When the (010) surface plane of orthorhombic SnGaCa2 (#38) (4.5 Å film) is calculated with PBEsol, the E_surf is 0.84 J/m2.
When the (100) surface of Mg2SnSiN4 (I-4) (7.1 Å film) is calculated with PET-MAD-S 1.6+D3(BJ) (machine-learned potential), the E_surf is 3.39 J/m2.
When the (11-20) surface plane of trigonal Mg3HgS2Te2 (#156) (4.3 Å film) is calculated with PET-OMat-S+D3(BJ) (machine-learned potential), the E_surf is 0.39 J/m2.
We ran PET-OMAD-S (machine-learned potential) on the (11-20) surface plane of rhombohedral NbScC2 (#166) (7.9 Å film) and found that its E_surf is 3.18 J/m2.
We ran PET-MAD-S 1.6+D3(BJ) (machine-learned potential) on the (11-20) surface of CdHg4Te5 (R3m) (9.2 Å film) and found that its E_surf is 0.31 J/m2.
We ran r²SCAN+rVV10 on the (010) surface plane of monoclinic In2Cu3ScO6 (#12) (14.8 Å film) and found that its E_surf is 1.25 J/m2.
When the (10-10) surface plane of trigonal Zr3CN2 (#164) (11.3 Å film) is calculated with PBEsol, the E_surf is 2.95 J/m2.
We ran PBE on the (001) surface of Fe2Co3 (I4/mmm) (7.1 Å film) and found that its E_surf is 2.36 J/m2.
When the (11-20) surface plane of rhombohedral MgHgTe2 (#160) (4.6 Å film) is calculated with SevenNet-0+D3(BJ) (machine-learned potential), the E_surf is 0.31 J/m2.
When the (001) surface plane of monoclinic SnGe2O6 (#15) (7.9 Å film) is calculated with PBEsol, the E_surf is 1.37 J/m2.
When the (10-10) surface plane of hexagonal Sn2CGe (#186) (10.1 Å film) is calculated with PBE (remark: doubtful: it includes the strain energy of another functional's geometry), the E_surf is 0.47 J/m2.
We ran r²SCAN+D3(BJ)+SOC on the (100) surface plane of tetragonal Ru2ThGe2 (#139) (8.5 Å film) (remark: doubtful: it includes the strain energy of another functional's geometry) and found that its E_surf is 2.26 J/m2.